a Si dangling bond back-bonded to three O atoms near the interface of SiO2 on Si0.5Ge0.5(001) strained to Si (3.6 Å into the amorphous SiO2 from interface 2, total charge 0, reaction: Si• + NH3 → Si-NH2 + H) was studied in r²SCAN+rVV10 (remark: one path at one site in one model; the bonds that change differ from those named; an end point may not be fully relaxed; more than one step, with one saddle converged; not checked against measurements), where its energy of the transition state relative to the neutral dangling bond alone and NH3 in the gas equals -0.32 eV.
Within r²SCAN on HSE06 geometries, vanadium at the silicon position in sinoite (disilicon dinitride oxide) (charge -2, spin 3/2, about C1 symmetry, nucleus: O with 1 Si at 1.57 Å and 1 V at 1.92 Å, 1.92 Å from the atom with the most spin) is found to have a quadrupole coupling eQVzz/h of ¹⁷O of -2.53 MHz and a net spin on the atom (in its Voronoi cell) of 0.054 electrons.
An O atom (bonded to 3 In and 1 Ga; 3.47 Å from the defect) at an O vacancy with one H 2.6 Å away (charge -1; as H on metal; the missing O was bonded to 3 In; the metals nearest to the vacant site are In at 1.7 Å, In at 1.8 Å, In at 2.3 Å, In at 3.1 Å and Ga at 3.4 Å) in amorphous multicomponent oxide with In, Ga and Zn cations in a mole ratio of 2:1:1 was studied in DFT (r2SCAN) (remark: not checked against measurements; a learned potential made the glass; it may ionize in a larger cell; metals trap two of the electrons, and in HSE06 such forms are almost never as stable as charge +1; without the cell's charged background, about 0.2 eV higher per unit of positive charge; with the core hole its sign may differ), where its initial-state O 1s binding-energy shift (relative to its element's mean in the defect-free film) equals -0.12 eV and its initial-state O 1s binding-energy shift (relative to the same atom without the defect) equals -0.32 eV.
An O atom (of a hydroxyl; neighbours Zn at 1.92 Å (which has 4 O), Zn at 2.03 Å (5 O), Zn at 2.15 Å (4 O); H at 0.973 Å; 0.97 Å from the defect) at interstitial H (charge +1; as a hydroxyl; nearest metals Zn at 2.4 Å, Zn at 2.5 Å, Zn at 2.7 Å, Zn at 2.8 Å and Ga at 3.1 Å) in amorphous multicomponent oxide with In, Ga and Zn cations in a mole ratio of 3:1:2 was studied in DFT (r2SCAN) (remark: not checked against measurements; a learned potential made the glass; without the cell's charged background, about 0.2 eV higher per unit of positive charge; with the core hole its sign may differ), where its initial-state O 1s binding-energy shift (relative to its element's mean in the defect-free film) equals 0.96 eV and its initial-state O 1s binding-energy shift (relative to the same atom without the defect) equals 1.23 eV.
Within DFT (r2SCAN), an O atom (bonded to 3 Ga; 3.24 Å from the defect) at interstitial H (charge +1; as a hydroxyl; nearest metals Ga at 2.3 Å, Ga at 2.6 Å, In at 2.7 Å, Ga at 2.8 Å and In at 3.0 Å) in amorphous multicomponent oxide with In, Ga and Zn cations in a mole ratio of 1:2:1 (remark: such values missed their lab check; a learned potential made the glass) is found to have a quadrupole coupling C_Q of ¹⁷O of 5.53 MHz and a field-gradient asymmetry η of 0.48.
An O atom (bonded to 2 In and 2 Zn; 3.61 Å from the defect) at interstitial H (charge +1; as a hydroxyl; nearest metals Zn at 2.4 Å, Ga at 2.5 Å, In at 2.7 Å, In at 2.7 Å and In at 3.0 Å) in amorphous In-Ga-Zn oxide (In:Ga:Zn = 5:1:6) was studied in DFT (r2SCAN) (remark: not checked against measurements; a learned potential made the glass; includes a lasting rearrangement of the glass; without the cell's charged background, about 0.2 eV higher per unit of positive charge; with the core hole its sign may differ), where its initial-state O 1s binding-energy shift (relative to its element's mean in the defect-free film) equals -0.17 eV and its initial-state O 1s binding-energy shift (relative to the same atom without the defect) equals 0.01 eV.
Within PBEsol ΔSCF on r²SCAN+rVV10 geometries, a surface Hf atom (bonded to 6 O and H, and to C of the adsorbate; 1.6 Å below the adsorbate-free surface's top heavy atom) beside intact adsorbed HfCp2Me2 on hydroxylated monoclinic HfO2(-111), with 2.3 terminal OH and 2.3 bridging OH per nm² (coverage 0.76 per nm²) (remark: its lab check passed, but had no case like this; less sure for a transition metal in a compound) is found to have a core-level Hf 4f7/2 binding-energy shift (relative to the substrate's own line) of 0.14 eV.
Within DD-r²SCAN, Pt migration by the interstitial mechanism in CuAu-I ordered InGaAs2 (P-4m2) (an ordered alloy, path: the lowest for long-range travel, charge 0) (remark: a rival form or path lies close; not checked against measurements) is found to have a migration volume (positive if pressure raises the barrier) of -0.9 Å³, a slope of the migration barrier with tensile biaxial strain in the (001) plane of 15 meV/%, a slope of the migration barrier with tensile strain under uniaxial stress along [100] of the tetragonal cell (minimum over orientations) of -30 meV/% and a slope of the migration barrier with tensile strain under uniaxial stress along [100] of the tetragonal cell (maximum over orientations) of 45 meV/%.
An O atom (bonded to 3 Ga; 2.82 Å from the defect) at interstitial H (charge -1; as a hydroxyl; nearest metals Ga at 2.3 Å, Zn at 2.4 Å, Zn at 2.6 Å, Zn at 2.7 Å and Zn at 2.9 Å) in gallium zinc oxide (amorphous, 1 Ga per 1 Zn) was studied in LAK on r²SCAN geometries (remark: such values missed their lab check; a learned potential made the glass; metals trap two of the electrons), where its quadrupole coupling C_Q of ¹⁷O equals 5.79 MHz.
Within r²SCAN on HSE06 geometries, Ca on Al's site next to Mg on Al's site in wurtzite AlN (P63mc) (charge -1, spin 1/2, about Cs symmetry, nucleus: Ca with 5 N at 2.18 to 2.89 Å, part of the defect, 2.19 Å from the atom with the most spin) (remark: the isotropic part lacks core polarization) is found to have an isotropic ⁴³Ca hyperfine coupling a of -14.2 MHz and an axial ⁴³Ca hyperfine coupling b (A∥ = a + 2b) of -8.51 MHz.
Vanadium at a substitutional site in cubic diamond (carbon) (net spin 1 μB at charge 0 and 2 μB at charge -1) was studied in hybrid DFT (HSE06), where its mass-weighted displacement ΔQ between the charge states (0/-1) equals 0.24 amu^½ Å and its largest displacement of an atom between the charge states (0/-1) equals 0.02 Å.
Within harmonic transition-state theory on rev-vdW-DF2, the reaction CO2* → CO* + O* on Sc/Si-terminated ScSi(010) (axes c < a < b) (remark: this method missed its lab check on barriers; the saddle has no imaginary mode on a rigid slab) is found to have a log10 of the forward rate constant in s⁻¹ (200 °C) of 4.4, a log10 of the forward rate constant in s⁻¹ (300 °C) of 5.9, a log10 of the forward rate constant in s⁻¹ (400 °C) of 7.0, a log10 of the backward rate constant in s⁻¹ (300 °C, per site at unit coverages) of 3.6 and a log10 of the reaction probability per collision from the gas (300 °C) of 0.0.
Within PBEsol ΔSCF on r²SCAN+rVV10 geometries, a C atom (bonded to 2 H, C and Al; C-C 1.54 Å, C-Al 1.97 Å) of intact adsorbed AlEt2Cl on α-cristobalite SiO2(101) with 4.9 single silanols per nm² (coverage 0.61 per nm²) (remark: not checked against measurements) is found to have a core-level C 1s binding-energy shift (relative to C bonded to 2 H, C and Al in gaseous AlEt2Cl) of -0.85 eV.
a free-standing (110) film of 6 cation layers cut from rutile (P42/mnm) GeO2 (2×1 cell, bare, doped with 2 Y for Ge and 1 O vacancy per 36 Å² cell, dopants in the outermost cation layer) was studied in r²SCAN+rVV10 (remark: not checked against measurements), where its mean effective coordination number of Y equals 5.85, its mean bond length of Y equals 2.247 Å, its mean Bader charge of Y equals 2.23 e, its shortest distance from Y to Y equals 3.02 Å, its shortest distance from Y to O vacancy equals 1.28 Å and its mean change in the bond vectors far from the dopants equals 0.01 Å.
An In atom (bonded to 6 O; 2.93 Å from the defect) at an O vacancy with one H 2.3 Å away (charge -1; as H on metal; the missing O was bonded to 1 In and 2 Ga; the metals nearest to the vacant site are Ga at 1.5 Å, Zn at 1.6 Å, Zn at 2.3 Å, Ga at 2.5 Å and Ga at 3.0 Å) in amorphous InGaZnO4 (a-InGaZnO4) was studied in DFT (r2SCAN) (remark: such values missed their lab check, which had only other elements; a learned potential made the glass; metals trap two of the electrons, and in HSE06 such forms are almost never as stable as charge +1; the sign means little, as η is near 1), where its quadrupole coupling C_Q of ¹¹⁵In equals 150 MHz and its field-gradient asymmetry η equals 0.92.
Within DD-r²SCAN, the point defect Co(Ti) in tetragonal strontium titanate (net spin 4 μB at charge -1 and 3 μB at charge -2) (remark: depends on the cell's size; may include a distortion of the host itself) is found to have a mass-weighted displacement ΔQ between the charge states (-1/-2) of 1.84 amu^½ Å and a largest displacement of an atom between the charge states (-1/-2) of 0.16 Å.